[DFT-r2SCAN] amorphous TiB2 with one added Be atom, relaxed from the largest voids, mean over sites (remark: a learned potential made the glass): Be magmom at the transition state of the easiest hop = 0 Bohr magnetons, distance between Be and the closest neighboring atom at the saddle point of the lowest-barrier jump = 1.84 angstrom